DFT results

tetragonal ZnRh₂Mo [#123] / HSE12+SOC / computed band gap 0.00 eV
rhombohedral AgCa₂O₆I [#146], +1.5% uniaxial strain along [1-100] / DFT-PBEsol / volume 14.4 Å³/atom
orthorhombic In₃Cd₂NaBa₆ [#71] / DFT-r2SCAN (remark: without LO-TO splitting) / highest zone-center phonon frequency 121 cm-1
tetragonal GaCd₂LiS₄ [#121] / DFT-PBEsol / lowest optical phonon at the zone centre (negative if imaginary) 65.54 cm⁻¹ / mean electronic relative permittivity 5.566 / long-wavelength refractive index (mean over directions) 2.359 / birefringence (extraordinary less ordinary index) 0.040
rhombohedral InNa₂KCl₆ [#148] / PET-OMAD-S+D3(BJ) (machine-learned potential) (remark: without LO-TO splitting) / highest zone-center phonon frequency 281 cm-1
tetragonal CaC₂ [#136] / TASK / computed smallest direct gap 3.542 eV
NiAs-type BaO [P63/mmc], +1% biaxial strain in the (10-10) plane / vdW-DF2 / computed band gap 2.49 eV; vs experiment: unstrained BaO (Fm-3m): band gap 4.2 eV (single crystal)
orthorhombic Ni₂ZrMg [#71] / DFT-r2SCAN / density of states within about 0.4 eV of the Fermi level 0.717 states/eV per atom